Computed values

At the HSE level, a (10-10)-oriented surface of PdSn (space group P6₃/mmc, #194) (10.6 Å film) shows a theoretical band gap Eg of 0.00 eV. Experiment gives bulk PdSn (B31, Pnma) a band gap of 0 eV (a metal, no gap).
At the vdW-DF level, Nb₂CoIr (space group Pmn2₁, #31) shows a theoretical band gap Eg of 0.00 eV.
At the HSE level, MnCu₄S₅ (space group I-4, #82) shows a theoretical band gap Eg of 0.00 eV.
According to GW (G0W0@r2SCAN), CsRbPtBi2 (space group Cmcm) has a theoretical band gap Eg of 0.84 eV.
According to HISS, the (100) surface of Sr2CuO2ClI (space group I4mm) (7.9 Å film) has a theoretical band gap Eg of 0.00 eV.
At the r2SCAN+rVV10 level, a (110)-oriented surface of LiZrRhSn (space group F-43m, #216) (4.5 Å film) shows a theoretical band gap Eg of 0.25 eV.
At the HISS level, a (010)-oriented surface of HfNb₃C₂N₂ (space group Cm, #8) (7.7 Å film) shows a theoretical band gap Eg of 0.00 eV.
At the HSE level, the (110) surface of VNi2Ga (space group Fm-3m) (4.0 Å film) shows a theoretical band gap Eg of 0.00 eV.
According to GGA-PBEsol, a (100)-oriented surface of CaCu₂As₂ (space group P4/nmm, #129) (8.2 Å film) has a theoretical band gap Eg of 0.00 eV.
At the WC level, OsGe (space group P213) shows a theoretical band gap Eg of 0.33 eV.
According to HSE, a (110)-oriented surface of Ir₂Ni (space group Immm, #71) (13.0 Å film) has a theoretical band gap Eg of 0.00 eV.
According to HSE12s, a (100)-oriented surface of InAl₂NP₂ (space group Imm2, #44) (7.5 Å film) has a theoretical band gap Eg of 2.47 eV.